DFT results

## Co2Sb3 (space group R-3c)
LDA results
computed bandgap energy: 0.00 eV